the MoWTa$_3$(010) surface (No. 12) (film thickness 4.5 Å) was studied in DFT (PBEsol), where its E$_{surf}$ equals 3.0 J/m2.

The (110) surface of WAu (Pm-3m) (18.1 Å film) was studied in DFT (PBEsol), where its N(E) within ~0.2 eV of E$_F$ equals 1.036 states/eV per atom.

A two-dimensional (2D) nanosheet of PdCr$_2$Te$_6$ (No. 162) (2-layer-thick film) was studied in r2SCAN meta-GGA, where its vacuum work function equals 5.2 eV.

Within DFT (PBEsol), a neutral zirconium antisite on the tungsten site (ZrW) (site 2 of 2) in W$_3$Zr$_3$N$_4$ (No. 5) (30-atom cell, chemical potentials of the pure elements) is found to have an E$_f$ of -2.7 eV.

the AlCu$_2$Ca(11$\bar{2}$0) surface (No. 160) (film thickness 4.2 Å) was studied in HSE06 hybrid DFT, where its vacuum work function equals 3.6 eV.

Within DFT-LDA, CaNbPd6 (P4/mmm) (remark: doubtful) is found to have a N(E) within ~0.4 eV of E$_F$ of 0.503 states/eV per atom.

Lithium-site zinc (ZnLi) in PbLiBr$_3$ (No. 11) (substituted fraction x = 1/6) was studied in r2SCAN meta-GGA, where its energy of substitution equals 3.5 eV.

the MnBa$_3$N$_3$(0001) surface (No. 176) (film thickness 13.6 Å) was studied in DFT (PBEsol), where its calculated bandgap equals 0.0 eV.